Relaxed structures from a DFT study of a vacancy of Zn in ZnSe (F-43m)

They can include metastable forms and reference structures, such as a clean host or a free molecule. Learned potentials proposed many of the starting structures, and made any amorphous part.

A periodic cell (Se108Zn107, charge -1, net moment 1 μB), relaxed in HSE06:
215
Lattice="0 16.9995 0 -16.9995 0 0 0 0 16.9995" pbc="T T T"
Zn -11.337 0 0
Zn -5.64 0 -0.001
Zn -14.197 2.793 0.004
Zn -14.171 8.5 0
Zn -8.502 8.5 0
Zn -2.824 8.5 0
Zn -11.341 11.341 0.005
Zn -5.656 11.342 0.005
Zn -16.995 11.361 0.005
Zn -14.195 14.205 0.003
Zn -8.492 14.169 0.003
Zn -2.78 14.248 0.093
Se -15.597 1.313 1.314
Se -1.3 15.685 1.313
Se -9.911 1.417 1.416
Se -4.227 1.411 1.409
Se -12.758 4.237 1.406
Se -7.077 4.248 1.417
Se -1.422 4.221 1.389
Se -15.586 7.078 1.411
Se -9.92 7.079 1.415
Se -4.242 7.077 1.414
Se -12.754 9.917 1.419
Se -7.079 9.913 1.415
Se -1.415 9.923 1.416
Se -9.909 12.745 1.418
Se -15.588 12.766 1.43
Se -4.247 12.756 1.416
Se -12.729 15.575 1.426
Se -7.077 15.583 1.416
Zn -0.004 2.738 2.738
Zn -14.196 0.004 2.793
Zn -11.341 2.827 2.826
Zn -5.643 2.813 2.812
Zn -14.177 5.648 2.823
Zn -2.817 5.64 2.812
Zn -8.498 5.66 2.828
Zn -11.34 8.495 2.831
Zn -5.659 8.493 2.83
Zn -0.001 8.5 2.825
Zn -14.179 11.347 2.826
Zn -8.496 11.326 2.835
Zn -2.835 11.344 2.834
Zn -11.326 14.162 2.838
Zn -5.66 14.163 2.837
Zn -0.091 14.228 2.772
Zn -2.778 16.907 2.751
Zn -8.492 16.997 2.83
Se -12.758 1.406 4.236
Se -7.077 1.418 4.247
Se -1.422 1.39 4.221
Se -15.6 4.201 4.2
Se -9.92 4.247 4.245
Se -4.244 4.244 4.243
Se -12.759 7.073 4.244
Se -7.082 7.079 4.248
Se -1.414 7.073 4.24
Se -15.583 9.916 4.248
Se -1.414 12.751 4.249
Se -15.587 15.57 4.232
Se -4.246 15.583 4.243
Se -9.92 9.911 4.251
Se -4.247 9.912 4.25
Se -12.748 12.747 4.253
Se -7.085 12.744 4.255
Se -9.909 15.581 4.255
Zn -14.177 2.823 5.648
Zn -2.817 2.813 5.64
Zn -16.996 5.637 5.636
Zn -16.995 16.994 5.638
Zn -8.498 2.828 5.659
Zn -11.338 5.662 5.661
Zn -5.658 5.659 5.658
Zn -14.172 8.496 5.661
Zn -8.498 8.496 5.665
Zn -2.826 8.494 5.661
Zn -11.337 11.332 5.668
Zn -5.661 11.331 5.668
Zn -0.003 11.34 5.659
Zn -14.179 14.174 5.652
Zn -8.496 14.164 5.673
Zn -2.835 14.166 5.655
Zn -11.341 16.995 5.659
Zn -5.656 16.994 5.657
Se -15.586 1.412 7.077
Se -9.921 1.416 7.078
Se -4.242 1.416 7.077
Se -12.759 4.245 7.072
Se -7.082 4.249 7.078
Se -1.414 4.241 7.073
Se -15.59 7.071 7.07
Se -9.921 7.082 7.081
Se -4.247 7.081 7.08
Se -12.756 9.915 7.085
Se -7.084 9.915 7.085
Se -1.414 9.916 7.083
Se -9.92 12.749 7.089
Se -4.247 12.749 7.088
Se -15.583 12.751 7.083
Se -12.753 15.581 7.082
Se -7.079 15.584 7.086
Se -1.415 15.584 7.076
Zn -14.171 0 8.499
Zn -8.502 0 8.499
Zn -2.824 0 8.499
Zn -11.34 2.831 8.495
Zn -5.66 2.83 8.493
Zn -0.001 2.826 8.5
Zn -14.172 5.662 8.496
Zn -8.499 5.665 8.496
Zn -2.826 5.662 8.493
Zn -11.337 8.5 8.5
Zn -5.661 8.5 8.499
Zn 0.002 8.5 8.499
Zn -14.172 11.338 8.503
Zn -8.499 11.335 8.503
Zn -2.826 11.338 8.505
Zn -11.34 14.169 8.504
Zn -5.659 14.169 8.505
Zn -0.001 14.174 8.499
Se -12.754 1.419 9.917
Se -7.08 1.417 9.911
Se -1.415 1.417 9.922
Se -15.583 4.249 9.915
Se -9.921 4.252 9.91
Se -4.248 4.252 9.91
Se -12.757 7.086 9.914
Se -7.084 7.086 9.914
Se -1.414 7.084 9.915
Se -15.59 9.929 9.929
Se -9.921 9.919 9.918
Se -4.247 9.919 9.918
Se -12.76 12.756 9.927
Se -7.083 12.751 9.92
Se -1.414 12.759 9.926
Se -15.586 15.588 9.921
Se -9.921 15.585 9.921
Se -4.243 15.585 9.921
Zn -11.341 0.004 11.34
Zn -5.657 0.005 11.341
Zn -14.179 2.826 11.346
Zn -8.497 2.835 11.326
Zn -2.835 2.835 11.343
Zn -11.337 5.668 11.332
Zn -5.662 5.669 11.33
Zn -0.003 5.66 11.339
Zn -14.173 8.504 11.338
Zn -8.499 8.504 11.334
Zn -2.826 8.506 11.337
Zn -11.338 11.338 11.338
Zn -5.659 11.341 11.34
Zn -8.498 14.171 11.339
Zn -16.995 0.006 11.36
Zn -16.997 11.363 11.362
Zn -14.177 14.177 11.351
Zn -2.818 14.186 11.358
Se -9.91 1.419 12.744
Se -12.748 4.253 12.746
Se -7.086 4.257 12.743
Se -1.415 4.251 12.749
Se -9.921 7.09 12.748
Se -4.248 7.089 12.748
Se -15.588 1.431 12.766
Se -4.249 1.418 12.753
Se -15.583 7.084 12.751
Se -12.76 9.928 12.755
Se -7.083 9.921 12.75
Se -1.414 9.926 12.758
Se -15.601 12.799 12.798
Se -9.921 12.754 12.753
Se -4.245 12.756 12.755
Se -12.759 15.594 12.763
Se -7.077 15.583 12.752
Se -1.424 15.61 12.776
Zn -14.195 0.002 14.205
Zn -8.493 0.003 14.168
Zn -2.782 0.094 14.245
Zn -11.327 2.838 14.162
Zn -5.661 2.838 14.161
Zn -0.091 2.774 14.226
Zn -14.179 5.652 14.174
Zn -8.497 5.673 14.164
Zn -2.835 5.656 14.165
Zn -11.341 8.505 14.169
Zn -5.66 8.506 14.169
Zn -0.001 8.499 14.173
Zn -8.498 11.34 14.171
Zn -14.178 11.352 14.177
Zn -2.818 11.358 14.186
Zn -11.341 14.174 14.173
Zn -5.643 14.187 14.186
Zn -0.01 14.258 14.257
Se -12.73 1.426 15.575
Se -7.078 1.418 15.582
Se -15.588 4.232 15.57
Se -4.247 4.245 15.581
Se -9.91 4.255 15.581
Se -12.754 7.082 15.58
Se -7.08 7.088 15.583
Se -1.415 7.077 15.583
Se -15.586 9.922 15.587
Se -9.921 9.922 15.584
Se -4.243 9.922 15.584
Se -12.759 12.764 15.594
Se -7.077 12.752 15.582
Se -1.424 12.777 15.609
Se -9.911 15.583 15.583
Se -4.228 15.59 15.588
Se -1.303 1.316 15.681
Se -15.594 15.679 15.68
Zn -2.78 2.752 16.906
Zn -8.493 2.831 16.996
Zn -16.995 5.639 16.993
Zn -11.341 5.659 16.995
Zn -5.656 5.658 16.994

A periodic cell (Se108Zn107, charge -2), relaxed in HSE06:
215
Lattice="0 16.9995 0 -16.9995 0 0 0 0 16.9995" pbc="T T T"
Zn -11.371 0.001 0.002
Zn -5.627 0.001 0.001
Zn -8.499 2.827 0.002
Zn 0.001 5.629 0.002
Zn -11.342 5.658 0.005
Zn -14.173 8.501 0.002
Zn -8.498 8.502 0.002
Zn -2.824 8.501 0.001
Zn -5.655 11.345 0.005
Zn 0.001 11.373 0.001
Zn -8.499 14.176 0.001
Zn -14.237 2.763 0.08
Zn -2.759 14.24 0.078
Se -15.675 1.325 1.326
Se -1.318 15.682 1.32
Se -9.921 1.416 1.416
Se -4.226 1.417 1.416
Se -12.752 4.248 1.412
Se -7.08 4.248 1.419
Se -1.414 4.228 1.416
Se -15.584 7.078 1.416
Se -9.915 7.084 1.417
Se -4.245 7.082 1.419
Se -12.752 9.92 1.419
Se -7.081 9.919 1.417
Se -1.413 9.924 1.415
Se -15.583 12.774 1.416
Se -9.918 12.755 1.419
Se -4.243 12.757 1.411
Se -12.772 15.586 1.416
Se -7.076 15.587 1.415
Zn -8.499 0.002 2.827
Zn -14.236 0.079 2.764
Zn -16.921 2.764 2.764
Zn -11.347 2.832 2.832
Zn -5.641 2.815 2.815
Zn -2.812 5.643 2.815
Zn -14.168 5.653 2.832
Zn -8.497 5.663 2.831
Zn -11.337 8.503 2.831
Zn -5.66 8.5 2.83
Zn 0.001 8.501 2.827
Zn -8.5 11.34 2.83
Zn -14.185 11.359 2.815
Zn -2.829 11.351 2.831
Zn -11.357 14.188 2.815
Zn -5.649 14.171 2.831
Zn -0.076 14.241 2.761
Zn -2.759 16.924 2.761
Se -12.752 1.413 4.248
Se -7.08 1.419 4.248
Se -1.414 1.417 4.228
Se -15.587 4.248 4.248
Se -4.246 4.249 4.248
Se -1.416 7.082 4.248
Se -15.581 9.92 4.248
Se -4.247 9.919 4.25
Se -12.751 12.754 4.248
Se -7.081 12.753 4.25
Se -1.408 12.757 4.246
Se -15.583 15.586 4.228
Se -9.918 15.584 4.248
Se -4.243 15.592 4.246
Se -9.915 4.251 4.251
Se -12.749 7.085 4.251
Se -7.081 7.084 4.25
Se -9.916 9.919 4.25
Zn 0.001 0.002 5.629
Zn -2.812 2.815 5.643
Zn -14.185 14.188 5.643
Zn -11.341 0.005 5.659
Zn -14.168 2.832 5.653
Zn -8.497 2.831 5.662
Zn -16.995 5.659 5.659
Zn -11.335 5.665 5.665
Zn -5.658 5.661 5.661
Zn -14.169 8.503 5.663
Zn -8.499 8.501 5.665
Zn -2.828 8.5 5.662
Zn -11.339 11.342 5.661
Zn -5.662 11.338 5.664
Zn -0.002 11.345 5.657
Zn -8.5 14.172 5.662
Zn -2.829 14.171 5.651
Zn -5.655 16.997 5.657
Se -15.584 1.416 7.078
Se -9.915 1.417 7.084
Se -4.245 1.419 7.082
Se -1.416 4.248 7.082
Se -12.749 4.251 7.085
Se -7.081 4.251 7.084
Se -15.582 7.084 7.084
Se -9.915 7.085 7.084
Se -4.248 7.084 7.083
Se -12.749 9.919 7.084
Se -7.082 9.918 7.084
Se -1.414 9.919 7.083
Se -15.581 12.755 7.082
Se -9.916 12.752 7.083
Se -4.247 12.753 7.084
Se -12.752 15.584 7.082
Se -7.081 15.586 7.083
Se -1.413 15.587 7.078
Zn -14.173 0.001 8.501
Zn -8.498 0.001 8.501
Zn -2.824 0.001 8.501
Zn -11.338 2.83 8.503
Zn -5.66 2.83 8.5
Zn 0.001 2.827 8.501
Zn -14.17 5.662 8.503
Zn -8.499 5.665 8.501
Zn -2.828 5.662 8.5
Zn -11.335 8.501 8.501
Zn -5.662 8.501 8.501
Zn 0.001 8.502 8.501
Zn -14.17 11.34 8.5
Zn -8.499 11.338 8.501
Zn -2.828 11.34 8.502
Zn -11.338 14.172 8.5
Zn -5.66 14.172 8.502
Zn 0.001 14.176 8.501
Se -12.752 1.419 9.92
Se -7.081 1.417 9.918
Se -1.413 1.416 9.923
Se -15.581 4.248 9.92
Se -9.916 4.251 9.919
Se -4.248 4.251 9.918
Se -12.749 7.084 9.919
Se -7.082 7.085 9.918
Se -1.414 7.084 9.918
Se -15.583 9.919 9.918
Se -9.915 9.918 9.918
Se -4.248 9.919 9.918
Se -12.749 12.752 9.918
Se -7.081 12.752 9.918
Se -1.416 12.755 9.92
Se -15.584 15.587 9.923
Se -9.916 15.585 9.918
Se -4.245 15.584 9.92
Zn -5.655 0.005 11.344
Zn -8.5 2.83 11.34
Zn -2.829 2.832 11.35
Zn -11.34 5.66 11.342
Zn -5.662 5.665 11.337
Zn -0.003 5.658 11.344
Zn -14.17 8.5 11.34
Zn -8.499 8.501 11.338
Zn -2.828 8.502 11.34
Zn -16.995 11.344 11.344
Zn -11.335 11.337 11.337
Zn -5.658 11.341 11.341
Zn -14.168 14.17 11.35
Zn -8.497 14.172 11.34
Zn -11.342 16.997 11.344
Zn 0.001 0.001 11.373
Zn -14.186 2.814 11.36
Zn -2.812 14.188 11.359
Se -15.584 1.416 12.775
Se -9.918 1.419 12.754
Se -4.245 1.412 12.755
Se -12.752 4.248 12.754
Se -1.409 4.247 12.755
Se -7.082 4.251 12.752
Se -15.581 7.082 12.754
Se -9.916 7.084 12.752
Se -4.248 7.084 12.752
Se -12.749 9.918 12.752
Se -7.081 9.919 12.751
Se -1.416 9.92 12.754
Se -15.588 12.755 12.755
Se -9.915 12.752 12.752
Se -4.246 12.754 12.753
Se -12.753 15.59 12.755
Se -7.08 15.583 12.754
Se -1.414 15.586 12.774
Zn -8.499 0.001 14.175
Zn -2.761 0.079 14.239
Zn -11.357 2.814 14.188
Zn -5.65 2.832 14.171
Zn -0.077 2.762 14.24
Zn -14.186 5.642 14.188
Zn -8.5 5.662 14.172
Zn -2.829 5.652 14.17
Zn -11.338 8.499 14.172
Zn -5.66 8.502 14.172
Zn 0.001 8.501 14.176
Zn -14.168 11.35 14.171
Zn -8.497 11.34 14.172
Zn -2.812 11.359 14.188
Zn -16.921 14.239 14.239
Zn -11.348 14.17 14.17
Zn -5.641 14.188 14.188
Zn -14.238 16.923 14.24
Se -12.773 1.416 15.586
Se -7.077 1.416 15.586
Se -15.584 4.227 15.586
Se -9.918 4.248 15.583
Se -4.245 4.247 15.59
Se -12.752 7.082 15.583
Se -7.081 7.084 15.585
Se -1.413 7.079 15.587
Se -15.584 9.923 15.586
Se -9.916 9.918 15.585
Se -4.245 9.92 15.583
Se -12.753 12.755 15.59
Se -7.08 12.755 15.583
Se -1.414 12.774 15.586
Se -9.921 15.587 15.586
Se -4.226 15.586 15.586
Se -1.322 1.323 15.679
Se -15.677 15.678 15.679
Zn -2.761 2.763 16.923
Zn -14.237 14.239 16.923
Zn -5.656 5.658 16.998
Zn -11.342 11.344 16.998
